DFT results

The Si_i defect in cubic CoSi (P213) was studied in PBEsol + transition-state theory with r²SCAN vibrations (remark: the same calculation in r2SCAN missed its lab check on diffusion in compounds; its lowest form is Si on Co's site plus Co interstitial), where its log10 of the defect diffusion coefficient in cm²/s at 300 °C equals -7.6.
A nearest-neighbor B_Si–H_i pair in 4H-SiC (P63mc) (4H host, h site of the Si sublattice, -1 charge state, spin-1/2, near-C3v symmetry) was studied in DD-PBE0 on HSE06 geometries, where its total boron spin population equals 0.32 electrons, its total carbon spin population equals 0.25 electrons, its total hydrogen spin population equals 0.03 electrons and its total silicon spin population equals 0.40 electrons.